DFT results

HSE06 predicts that the (H_i–La_Hf) defect complex in polar orthorhombic hafnia (Pca2_1) (charge +1, spin 1/2, about C1 symmetry, nucleus: Hf with 7 O at 2.02 to 2.26 Å, 4.02 Å from the atom with the most spin) (remark: a lower, rearranged state exists; the electron may be partly the host's own; the isotropic part lacks core polarization) has a ¹⁷⁷Hf HFC principal value A_ii (lowest in magnitude) of 9.67 MHz, a ¹⁷⁷Hf A-tensor eigenvalue of intermediate magnitude of 9.99 MHz and a principal component of A(¹⁷⁷Hf) with the largest absolute value of 24.4 MHz.